Simulation summary

* molybdic anhydride-II, Nb replacing Mo (Nb_Mo), site fraction 1/8: rev-vdW-DF2 (remark: doubtful) net spin magnetization integrated over the cell 0.145 Bohr magnetons, largest atomic spin magnetic moment 0.074 Bohr magnetons
* GeSiN2O (Cm), neutral Si vacancy, 30-atom cell: PBEsol net spin magnetization integrated over the cell 4 Bohr magnetons, largest atomic spin magnetic moment 0.879 Bohr magnetons
* ZrSiC2 (No. 156), N replacing C (N_C) (site 2 of 6), site fraction 1/24: r²SCAN (remark: doubtful) net spin magnetization integrated over the cell 0.923 Bohr magnetons
* Cd4S3Se (P3m1), Au substituting for Cd (site 4 of 4), 25% Au: RPBE (remark: doubtful) net spin magnetization integrated over the cell 0.132 Bohr magnetons, largest atomic spin magnetic moment 0.048 Bohr magnetons